DFT results

[RPBE ΔSCF on r2SCAN+rVV10 geometries] clean Co(0001), Br atom (bonded to Hf, and to 3 Co of the surface; one of 2 alike) of intact adsorbed HfBr4, θ = 1.19 nm⁻² (remark: its lab check passed, but had no case like this): core-level Br 3d5/2 binding energy (from the Fermi level, calibrated to one measured line) = 69.45 eV